Calculated properties

Task: estimate the r2SCANh result for GeTa2O6 (space group C2/c, #15).
Answer: calculated E_g (direct) 3.36 eV, theoretical density 7.82 g/cm^3 and energy relative to competing phases 28 meV per atom

Task: estimate the r2SCAN+rVV10 result for a (100)-oriented surface of NaPrTe2 (space group I4/mcm, #140) (remark: the crystal distorts in a learned potential; 4f levels left out).
Answer: E_vac − E_CBM (semilocal DFT) 5.21 eV and ionisation potential from a semi-local functional 5.39 eV

Task: estimate the r2SCAN result for ordered In0.25Al0.75N (space group I-42m, #121).
Answer: net magnetization 0.00 Bohr magnetons per atom

Q: What does r2SCAN give for K2Sc12Ge3PS11 (space group C2, #5)?
A: The compression modulus is 61 GPa.

Q: What does r2SCAN+rVV10 give for a (01-12)-oriented surface of TcHg7GeAs6P6 (space group R3, #146) (remark: perhaps lowered by a distortion)?
A: The γ_surf is 0.35 J m-2.

Q: What does the study of a defect (r2SCAN, against HSE06's band edges) give for the oxygen vacancy (VO) in eulytine (bismuth orthosilicate)?
A: The defect formation energy at mid-gap under the most favorable growth conditions is 2.58 eV.

Task: estimate the r2SCAN+rVV10 result for a (11-2)-oriented surface of GdInBr6 (space group C2, #5).
Answer: γ_surf 0.22 J m-2

Task: estimate the HSE06 result for AgAl5Te8 (space group P-42m, #111).
Answer: calculated E_g (direct) 1.69 eV

Q: What does r2SCAN give for LiB6C (space group Amm2, #38)?
A: The theoretical density is 2.29 g/cm^3, the energy relative to competing phases is 78 meV per atom and the atomisation energy per atom is 5.99 eV per atom.

Q: What does r2SCAN give for a (100)-oriented surface of Lu2InSi2 (space group Pbam, #55)?
A: The γ_surf is 1.02 J m-2.

Q: What does r2SCAN give for potassium peroxide (space group Cmce, #64)?
A: The calculated E_g (direct) is 3.02 eV.

Q: What does HSE06 give for AgMn12Se12At (space group P1)?
A: The net magnetization is 0.00 Bohr magnetons per atom.